Calculated properties

| Compound | System | Method | Remark | Shortest Co-Co bond distance [Å] | d_max(Co–Co) [Å] | Co(surface)-Cl(adsorbate) bond distance [Å] |
|---|---|---|---|---|---|---|
| clean (0001) surface of cobalt | surface Co atom (bonded to 9 Co, and to Cl of the adsorbate; 0.1 Å above the adsorbate-free surface's top heavy atom; one of 6 alike) beside reacted Cl2 (split into 2 × Cl (on Co)), 1.19 nm⁻² coverage | r2SCAN+rVV10 | other products may be lower | 2.43 | 2.50 | 2.33 |